Computed values

ZnCoZr (space group Cmcm), -1.6% uniaxial strain along [001]
functional: MACE-MPA-0 (machine-learned potential)
volume: 15.4 Å³ per atom

Sc4TiVCo6 (space group C2/m)
functional: PET-OMat-S (machine-learned potential)
lowest optical phonon at the zone centre (negative if imaginary): 89.52 cm⁻¹

Al2CaO4 (space group P21/m)
functional: r²SCAN+rVV10
energy of formation: -3.38 eV per atom
measured: Al2CaO4 (P21/c): formation enthalpy = -2326.3 kJ/mol (298.15 K)

Mo2IrAl9 (space group P312)
functional: HSE06
density of states within about 0.4 eV of the Fermi level: 0.238 states/eV per atom

RhBa2 (space group P-3m1), on the lattice of Ba2Au
functional: PBEsol
resistivity times mean free path, ρλ (in the basal plane): 26.95 10⁻¹⁶ Ω m²
resistivity times mean free path, ρλ (along c): 28.20 10⁻¹⁶ Ω m²

ScAcK2Se4 (space group P2/m)
functional: PBEsol
transverse speed of sound in a polycrystal: 2.167 km/s
elastic Debye temperature: 231.8 K

InAuTe2 (space group P1), +0.8% biaxial strain in the (001) plane
functional: PET-OMAD-S (machine-learned potential)
volume: 29.9 Å³ per atom

ordered CoPSe0.25S0.75 (space group R3)
functional: PBEsol
volume: 13.0 Å³ per atom

ordered In0.5Al0.5As0.75Sb0.25 (space group Amm2)
functional: r2SCAN
remark: without LO-TO splitting
top optical phonon: 342 cm⁻¹

LiInO2 (space group R-3m)
functional: PBEsol
volume: 10.8 Å³ per atom

GaLa2SbTe6 (space group Cm)
functional: r²SCAN+D3(BJ)
calculated band gap: 0.26 eV

AlZnScO4 (space group R3m), +1.2% uniaxial strain along [0001]
functional: rVV10
energy relative to the unstrained cell: 1.030 meV/atom
uniaxial stress, positive in tension: 2.577 GPa